Formula & Space group & System & Theory & Remark & Result \\
\hline
OsSbSe & P21/c & (010) surface, 12.6 Å film & PBEsol & - & calculated electronic band gap 0.20 eV \\
β-tin Si & I41/amd & (001) surface, 7.9 Å film & r²SCAN & - & DOS within ~0.4 eV of E$_F$ 0.374 states/eV per atom \\
TiAgSc$_2$N$_4$ & P$\bar{6}$m2, no. 187 & C incorporated on the N sublattice (C$_\text{N}$) (5-fold site), 25% C-doped & PBE & - & DOS within ~0.4 eV of E$_F$ 0.364 states/eV per atom \\
GeSb$_2$SeTe$_3$ & - & neutral v$_\text{Te}$ (next to 3 Ge) in a sheet, supercell size: 28 atoms & PBEsol & doubtful & work function Φ 3.97 eV \\